Calculated properties

Q: What does r2SCAN-D4//ωB97X-D3(BJ) give for the reaction SnCl₂(g) + SiH₂Cl₂(g) → Sn(SiHCl₂)Cl(g) + HCl(g) (remark: not checked against measurements)?
A: The reaction enthalpy at 298 K is 130.9 kJ/mol.

Q: What does PW6B95-D3(BJ)//ωB97X-D3(BJ) give for the gas-phase ligand exchange YCl3 + AlI3 → YCl2I + AlClI2 (remark: not checked against measurements)?
A: The reaction enthalpy at 298 K is -0.8 kJ/mol.

Task: estimate the PW6B95-D3(BJ)//ωB97X-D3(BJ) (ωB97X-V for some structures) result for the formation of RuHCl₄I from RuCl₄ and HI by gas-phase oxidative addition (remark: the same calculation in ωB97M-V missed its lab check on transition metals' reaction enthalpies; a ground state's spin is unsure; spin-contaminated; a species has a lower, rearranged form).
Answer: reaction enthalpy at 298 K 88.3 kJ/mol

Task: estimate the ωB97M-V//ωB97X-D3(BJ) result for the gas-phase reaction SnCl₂ + H₂O₂ → Sn(OOH)Cl + HCl.
Answer: reaction enthalpy at 298 K 47.2 kJ/mol, Gibbs energy of reaction at 100 °C and 1 bar 53.8 kJ/mol, Gibbs energy of reaction at 200 °C and 1 bar 55.3 kJ/mol, Gibbs energy of reaction at 300 °C and 1 bar 56.7 kJ/mol and Gibbs energy of reaction at 400 °C and 1 bar 57.9 kJ/mol

Q: What does PW6B95-D3(BJ)//ωB97X-D3(BJ) give for the gas-phase ligand exchange PtF6 + SiCl4 → PtClF5 + SiCl3F (remark: not checked against measurements; strong spin-orbit coupling is left out)?
A: The reaction enthalpy at 298 K is -135.4 kJ/mol.

Q: What does PBE0-D3(BJ)//ωB97X-D3(BJ) give for the gas-phase reaction WF6 + Si(NH2)(OSiH3)3 → W(NH2)F5 + SiF(OSiH3)3 (second reactant: a molecular model of an amino group on oxide; surface modeled: silicon oxynitride) (remark: not checked against measurements)?
A: The reaction enthalpy at 298 K is -36.2 kJ/mol.

Q: What does PW6B95-D3(BJ)//ωB97X-D3(BJ) give for the gas-phase ligand exchange SiHF3 + SiH4 → SiH2F2 + SiH3F (remark: not checked against measurements)?
A: The reaction enthalpy at 298 K is 35.2 kJ/mol.

Q: What does ωB97M-V//ωB97X-D3(BJ) give for the gas-phase abstraction Sc(Me-amd)3 + CH3 → Sc(CH3NC(CH2)NCH3)(Me-amd)2 + CH4 (Me-amd: N,N'-dimethylacetamidinate) (remark: this method missed its lab check on transition metals' reaction enthalpies)?
A: The reaction enthalpy at 298 K is -33.4 kJ/mol, the Gibbs energy of reaction at 100 °C and 1 bar is -37.2 kJ/mol, the Gibbs energy of reaction at 200 °C and 1 bar is -38.3 kJ/mol, the Gibbs energy of reaction at 300 °C and 1 bar is -39.5 kJ/mol and the Gibbs energy of reaction at 400 °C and 1 bar is -40.6 kJ/mol.

Task: estimate the PBE0-D3(BJ)//ωB97X-D3(BJ) result for the gas-phase abstraction Rh(C2H4)2(acac) + O → Rh(CH3C(O)CHC(CH2)O)(C2H4)2 + OH (acac: acetylacetonate) (remark: the same calculation in ωB97M-V missed its lab check on transition metals' reaction enthalpies).
Answer: reaction enthalpy at 298 K -43.2 kJ/mol

Q: What does PW6B95-D3(BJ)//ωB97X-D3(BJ) give for the gas-phase silylation MoOF4 + Si2Cl6 → MoO(SiCl3)F3 + SiCl3F (remark: not checked against measurements)?
A: The reaction enthalpy at 298 K is -47.9 kJ/mol.

Task: estimate the PW6B95-D3(BJ)//ωB97X-D3(BJ) result for the gas-phase ligand-exchange reaction Ti(CH₃)₂F₂ + Al(CH₃)₃ → Ti(CH₃)₃F + Al(CH₃)₂F (remark: not checked against measurements).
Answer: reaction enthalpy at 298 K 20.2 kJ/mol

Task: estimate the PBE0-D3(BJ)//ωB97X-D3(BJ) result for the gas-phase reaction Ti(OH)₃Br + H₂O → Ti(OH)₄ + HBr (remark: the same calculation in ωB97M-V missed its lab check on transition metals' reaction enthalpies).
Answer: reaction enthalpy at 298 K 36.6 kJ/mol